DFT results

Crystal, Symmetry, System, Theory, Result
HgZnTe2, P-4m2, -3% uniaxial strain along [001], DFT-PBE, lattice constant a 4.566 Å; unit cell dimension c 6.239 Å; ρ_calc 6.652 g/cm^3; mean NN distance 2.728 Å; minimum distance from Te to its nearest neighbors 2.689 Å; longest Te–neighbour distance in the first coordination sphere 2.847 Å
Cd1 Cu1 F3, P2/m, -, PET-MAD-S 1.6 (machine-learned potential), volume per atom 16.1 Å3/atom